Computed values

| Formula | Space group | Theory | Refractive index at 589 nm (along a) | Refractive index at 589 nm (along b) | Refractive index at 589 nm (along c) |
|---|---|---|---|---|---|
| Ba2MnTe3 | Pnma | r2SCAN+rVV10 shifted to the HSE06 gap | 2.76 | 2.79 | 2.78 |